Simulation summary

Q: What does r²SCAN+rVV10 give for the (10-10) surface of Ti2CoGa3 (P63/mmc) (4.3 Å film)?
A: The surface energy is 1.82 J/m².

Q: What does HSE06 give for the (110) surface of Sc2Cu2Sn (Cmmm) (7.9 Å film) (remark: doubtful: it includes the strain energy of another functional's geometry)?
A: The surface energy is 1.48 J/m².

Q: What does PET-MAD-S 1.6 (machine-learned potential) give for the (110) surface of Mg3Y2 (P4/mmm) (10.5 Å film)?
A: The surface energy is 0.92 J/m².

Task: estimate the PBEsol result for a (100)-oriented surface of LaAuAgGe<sub>2</sub> (lanthanum gold silver germanide) (#119) (6.5 Å thick film).
Answer: surface energy 1.25 J/m²

Task: estimate the LDA result for a (110)-oriented surface of LiTaIrAl intermetallic (#216) (19.4 Å thick film) (remark: doubtful: it includes the strain energy of another functional's geometry).
Answer: surface energy 2.61 J/m²

Task: estimate the r2SCAN result for a (10-10)-oriented surface of Cd<sub>2</sub>ZnS<sub>3</sub> (cadmium zinc sulfide) (#186) (10.4 Å thick film).
Answer: surface energy 0.38 J/m²

Task: estimate the LDA result for a (110)-oriented surface of Ag<sub>7</sub>Al<sub>3</sub> intermetallic (#25) (9.4 Å thick film) (remark: doubtful: it includes the strain energy of another functional's geometry).
Answer: surface energy 1.14 J/m²

Task: estimate the HSE06 result for a (101)-oriented surface of Hf<sub>2</sub>Co<sub>2</sub>Au intermetallic (#127) (10.2 Å thick film) (remark: doubtful: it includes the strain energy of another functional's geometry).
Answer: surface energy 2.13 J/m²